Calculated properties

With rev-vdW-DF2, we obtain for a sheet of Ge2SeTe (P21/m) (1 layer) a calculated band gap Eg of 0.60 eV.
Calculations on the (010) surface of CdAs (Pbca) (3.9 Å film) with HSE06@PBE yield a calculated band gap Eg of 1.42 eV.
With DFT-PBEsol, we obtain for the (110) surface of tetragonal ordered Sn0.25Si0.25Ge0.5 (I-42d) (10.3 Å film, hydrogen-capped) a calculated band gap Eg of 0.87 eV.
With DFT-PBEsol, we obtain for the (110) surface of monoclinic Ti5Te2Se2 (C2/m) (6.7 Å film) a calculated band gap Eg of 0.00 eV.
Calculations on the (0001) surface of hexagonal ordered Si0.5Sn0.5 (P-6m2) (21.1 Å film, hydrogen-capped) with r2SCAN+rVV10 yield a calculated band gap Eg of 0.37 eV.
With GW (G0W0 from PBE), we obtain for rhombohedral cadmium zirconate (CdZrO3) (R32) a calculated band gap Eg of 3.69 eV.
With HSE06@PBE, we obtain for the (110) surface of tetragonal tin disulfide (SnS2) (I-42d) (12.2 Å film) a calculated band gap Eg of 2.58 eV. When bulk SnS2 (P-3m1) is measured, the band gap is 2.31 eV.
Calculations on zinc blende Si0.5Ge0.5 (F-43m) with GFN1-xTB (tight binding) yield a calculated band gap Eg of 0.34 eV. Measurements on Si0.5Ge0.5 (alloy, amorphous) find an optical gap of 1.43 eV (film, hydrogenated a-Si,Ge:H, about 50 at.% Ge, magnetron sputtered, Tauc plot).